DFT results

SiHCH3(ads) → SiCH3(ads) + H(ads) on Si-terminated Mo3Si(110) by harmonic transition-state theory on RPBE//rev-vdW-DF2 => log10(k_f/s⁻¹) at 200 °C 10.2, log10(k_f/s⁻¹) at 300 °C 10.8, log10(k_f/s⁻¹) at 400 °C 11.3
the reaction AlHBr* → AlBr* + H* on W(110) by harmonic transition-state theory on optB88-vdW//rev-vdW-DF2 (remark: the same calculation in rev-vdW-DF2 missed its lab check on barriers) => log10(k_f/s⁻¹) at 200 °C 9.8, log10(k_f/s⁻¹) at 300 °C 10.4, log10(k_f/s⁻¹) at 400 °C 10.8, 300 °C reverse rate constant per site at unit coverages, log10(k/s⁻¹) 9.3
SiClI(ads) → SiCl(ads) + I(ads) on Si-terminated NiSi2(111) by harmonic transition-state theory on r2SCAN+rVV10//rev-vdW-DF2 (remark: the same calculation in rev-vdW-DF2 missed its lab check on barriers; no saddle, as the path falls straight to the products) => log10(k_f/s⁻¹) at 200 °C 13.0, log10(k_f/s⁻¹) at 300 °C 13.1, log10(k_f/s⁻¹) at 400 °C 13.0, 300 °C reverse rate constant per site at unit coverages, log10(k/s⁻¹) 10.2
RuO3(OH)(ads) → RuO4(ads) + H(ads) on Al-terminated RuAl(100) by harmonic transition-state theory on rev-vdW-DF2 (remark: this method missed its lab check on barriers) => log10(k_f/s⁻¹) at 200 °C -0.6, log10(k_f/s⁻¹) at 300 °C 1.7, log10(k_f/s⁻¹) at 400 °C 3.3
splitting off of C from adsorbed CHCHCHC, leaving adsorbed CHCHCH, on Si-terminated tetragonal WSi2(112) by harmonic transition-state theory on rev-vdW-DF2 (remark: this method missed its lab check on barriers; the surface itself rearranges; the barrier may be too low, as DFT didn't follow the whole path; a much lower path may exist) => log10(k_f/s⁻¹) at 200 °C -4.5, log10(k_f/s⁻¹) at 300 °C -1.4, log10(k_f/s⁻¹) at 400 °C 0.8, 300 °C reverse rate constant per site at unit coverages, log10(k/s⁻¹) 6.0
surface reaction CH2NH* → CHNH* + H* on the Si-terminated PtSi(011) surface (axes b < a < c) by harmonic transition-state theory on r2SCAN+rVV10//rev-vdW-DF2 (remark: the same calculation in rev-vdW-DF2 missed its lab check on barriers) => log10(k_f/s⁻¹) at 200 °C 1.2, log10(k_f/s⁻¹) at 300 °C 3.2, log10(k_f/s⁻¹) at 400 °C 4.6, 300 °C reverse rate constant per site at unit coverages, log10(k/s⁻¹) 5.4, base-10 logarithm of the reactive sticking coefficient at 300 °C 0.0
step with initial state cyclo[C(CH3)(O)CHCHCHCH]* and final state CH3C(O)CHCHCHCH* on Ir (211) by harmonic transition-state theory on optB88-vdW//rev-vdW-DF2 (remark: the same calculation in rev-vdW-DF2 missed its lab check on barriers) => log10(k_f/s⁻¹) at 200 °C 2.7, log10(k_f/s⁻¹) at 300 °C 4.5, log10(k_f/s⁻¹) at 400 °C 5.9, lg(k_rev/s⁻¹) at 300 °C 2.7
the reaction AlHCl* → AlH* + Cl* on Al/Sc-terminated Al3Sc(111) by harmonic transition-state theory on rev-vdW-DF2 (remark: this method missed its lab check on barriers) => log10(k_f/s⁻¹) at 200 °C 9.8, log10(k_f/s⁻¹) at 300 °C 10.3, log10(k_f/s⁻¹) at 400 °C 10.7, 300 °C reverse rate constant per site at unit coverages, log10(k/s⁻¹) 10.7